Simulation summary

Mg on Si's site in a stack of amorphous SiO2 between Ru(0001) electrodes with 1.1 more O per nm², 2.8 Å from the electrode's outer plane at interface 1, at a site bonded to 4 O, 10.5×10¹³ per cm² by LAK (remark: one site in one model) => number of Bader electrons that the electrode gains from the defect -0.94, Bader charge of the Mg atom 1.76 e
Ta in place of Hf in a stack of (001) monoclinic HfO2 between (001) TaC electrodes, 3.3 Å from the electrode's outer plane at interface 1, in the monoclinic HfO2, at a site bonded to 1 C + 5 O, 7.5×10¹³ per cm² by LAK (remark: one site in one model; the defect moves or rebonds away from this site; includes another atom's leaving its site) => number of Bader electrons that the electrode gains from the defect 0.73, Bader charge of the Ta atom 2.71 e
N_O in orthorhombic Hf0.5Zr0.5O2 between TiN(111) electrodes with 5.6 extra O per nm², 1.3 Å from the electrode's outer plane at interface 2, at a site bonded to 3 Ti + 1 Zr, 6.3×10¹³ per cm² by DFT-PBEsol (remark: one site in one model) => number of Bader electrons that the electrode gains from the defect -0.29, Bader charge of the N atom -1.64 e
interstitial H in a stack of monoclinic HfO2(010) sandwiched between TiN(001) electrodes, 1.7 Å from the electrode's outer plane at interface 1, 9.4×10¹³ per cm² by LAK (remark: one site in one model; includes another atom's leaving its site) => number of Bader electrons that the electrode gains from the defect -0.41, Bader charge of the H atom -0.68 e
La in place of Hf in the a-HfO2 stack between W(110) electrodes, with an added 6.2 O/nm², 2.7 Å from the electrode's outer plane at interface 1, at a site bonded to 7 O, 8.8×10¹³ per cm² by DFT-HSE06 (remark: one site in one model) => number of Bader electrons that the electrode gains from the defect -0.13, Bader charge of the La atom 2.13 e
O vacancy in an O-enriched stack of amorphous Al2O3 between W(110) electrodes, 6.2 extra O per nm², 1.4 Å from the electrode's outer plane at interface 2, at a site bonded to 1 Al + 3 W, 8.8×10¹³ per cm² by DFT-HSE06 (remark: one site in one model; unstable Bader basins) => number of Bader electrons that the electrode gains from the defect 1.13
interstitial N in a stack of amorphous SiO2 between TaN(001) electrodes with 4.0 more O per nm², 2.0 Å from the electrode's outer plane at interface 1, 8.0×10¹³ per cm² by DFT-r2SCAN (remark: one site in one model) => number of Bader electrons that the electrode gains from the defect -1.17, length of the N atom's shortest bond, to Si 1.69 Å, Bader charge of the N atom -1.62 e
interstitial oxygen in a stack of amorphous Al2O3 sandwiched between Pt(111) electrodes, 1.2 Å from the electrode's outer plane at interface 1, 9.9×10¹³ per cm² by DFT-r2SCAN (remark: one site in one model) => number of Bader electrons that the electrode gains from the defect -1.02, length of the O atom's shortest bond, to Al 1.88 Å, Bader charge of the O atom -1.09 e
V_O defect in the TaN(001)–m-HfO2(001)–TaN(001) sandwich, 4.4 Å from the electrode's outer plane at interface 1, in the monoclinic HfO2, at a site bonded to 3 Hf, 7.5×10¹³ per cm² by DFT-r2SCAN (remark: one site in one model; unstable Bader basins) => number of Bader electrons that the electrode gains from the defect -0.02
N on O's site in a stack of amorphous HfO2 and amorphous SiO2 between TiN(001) electrodes with 1.7 more O per nm², 10.5 Å from the electrode's outer plane at interface 1 (with the amorphous HfO2) and 1.7 Å from the boundary between the oxides, in the amorphous HfO2, at a site bonded to 3 Hf, 8.6×10¹³ per cm² by DFT-r2SCAN (remark: one site in one model) => number of Bader electrons that the electrode gains from the defect -0.51, Bader charge of the N atom -1.73 e, length of the N atom's shortest bond, to Hf 2.05 Å
interstitial oxygen in a stack of amorphous Al2O3 sandwiched between Mo(110) electrodes, 1.3 Å from the electrode's outer plane at interface 2, 8.9×10¹³ per cm² by DFT-HSE06 (remark: one site in one model) => number of Bader electrons that the electrode gains from the defect -1.01, Bader charge of the O atom -1.30 e
H interstitial in an electrode/dielectric/electrode stack of amorphous Ta2O5 between TiN(001), 5.7 Å from the electrode's outer plane at interface 1, in the amorphous Ta2O5, 8.6×10¹³ per cm² by LAK (remark: one site in one model) => number of Bader electrons that the electrode gains from the defect -0.26, Bader charge of the H atom -0.44 e
interstitial F in a stack of orthorhombic Hf0.5Zr0.5O2 between W(001) electrodes with 6.0 more O per nm², 2.5 Å from the electrode's outer plane at interface 1, 7.5×10¹³ per cm² by LAK (remark: one site in one model; the defect moves or rebonds away from this site) => number of Bader electrons that the electrode gains from the defect -0.57, Bader charge of the F atom -0.81 e
Ti occupying one Hf site in a monoclinic HfO2(010) stack with Mo(110) top and bottom electrodes and extra O at an areal density of 5.6 nm⁻², 3.2 Å from the electrode's outer plane at interface 1, in the monoclinic HfO2, at a site bonded to 7 O, 9.4×10¹³ per cm² by DFT-HSE06 (remark: one site in one model) => number of Bader electrons that the electrode gains from the defect -0.04, Bader charge of the Ti atom 2.40 e
interstitial O in a stack of monoclinic HfO2(010) between Pt(111) electrodes, 1.9 Å from the electrode's outer plane at interface 2, 9.4×10¹³ per cm² by DFT-r2SCAN (remark: one site in one model) => number of Bader electrons that the electrode gains from the defect -0.88, length of the O atom's shortest bond, to Pt 2.01 Å, Bader charge of the O atom -1.13 e
Mg in place of Si in the a-SiO2 stack between Mo(110) electrodes, with an added 1.8 O/nm², 3.2 Å from the electrode's outer plane at interface 1, in the amorphous SiO2, at a site bonded to 4 O, 8.9×10¹³ per cm² by LAK (remark: one site in one model; includes another atom's leaving its site) => number of Bader electrons that the electrode gains from the defect -1.24, Bader charge of the Mg atom 1.76 e
interstitial N in a stack of monoclinic ZrO2(010) between TiN(001) electrodes with 5.5 more O per nm², 0.7 Å from the electrode's outer plane at interface 1, 9.2×10¹³ per cm² by DFT-PBEsol (remark: one site in one model) => number of Bader electrons that the electrode gains from the defect -0.88, Bader charge of the N atom -0.92 e
Cl on O's site in a stack of monoclinic HfO2(001) between Ti3AlC(001) electrodes, 2.2 Å from the electrode's outer plane at interface 1, at a site bonded to 2 Hf + 1 Ti, 7.5×10¹³ per cm² by DFT-r2SCAN (remark: one site in one model; the defect moves or rebonds away from this site) => number of Bader electrons that the electrode gains from the defect 0.05, length of the Cl atom's shortest bond, to Ti 2.43 Å, Bader charge of the Cl atom -0.95 e
V_O in Pt(111)/a-ZrO2/Pt(111), 2.1 Å from the electrode's outer plane at interface 2, at a site bonded to 1 Pt + 3 Zr, 9.9×10¹³ per cm² by LAK (remark: one site in one model; run without spin) => number of Bader electrons that the electrode gains from the defect 1.00
F doping on the O site in an amorphous Al2O3 capacitor stack with Ru(0001) electrodes on both sides, 2.4 Å from the electrode's outer plane at interface 1, at a site bonded to 2 Al + 1 Ru, 10.5×10¹³ per cm² by LAK (remark: one site in one model) => number of Bader electrons that the electrode gains from the defect 0.53, Bader charge of the F atom -0.95 e
interstitial oxygen in a stack of amorphous SiO2 sandwiched between Pt(111) electrodes, 2.0 Å from the electrode's outer plane at interface 1, 9.9×10¹³ per cm² by LAK (remark: one site in one model; run without spin) => number of Bader electrons that the electrode gains from the defect -0.96, Bader charge of the O atom -1.31 e
substitutional Cl at the O site in an amorphous Al2O3 stack between TaN(001) electrodes with 4.8 extra O/nm², 2.0 Å from the electrode's outer plane at interface 1, at a site bonded to 2 Al + 1 Ta, 8.0×10¹³ per cm² by DFT-r2SCAN (remark: one site in one model) => number of Bader electrons that the electrode gains from the defect 0.45, length of the Cl atom's shortest bond, to Al 2.21 Å, Bader charge of the Cl atom -0.81 e
La-for-Si substitution in the TiN(001)/a-SiO2/TiN(001) stack (excess O: 1.7 nm⁻²), 9.8 Å from the electrode's outer plane at interface 2, in the amorphous SiO2, at a site bonded to 4 O, 8.6×10¹³ per cm² by DFT-HSE06 (remark: one site in one model; includes another atom's leaving its site) => number of Bader electrons that the electrode gains from the defect -0.48, length of the La atom's shortest bond, to O 2.15 Å, Bader charge of the La atom 2.24 e
interstitial hydrogen in a stack of amorphous HfO2 sandwiched between Ru(0001) electrodes, 1.1 Å from the electrode's outer plane at interface 1, 10.5×10¹³ per cm² by DFT-HSE06 (remark: one site in one model; run without spin) => number of Bader electrons that the electrode gains from the defect -0.22, Bader charge of the H atom -0.24 e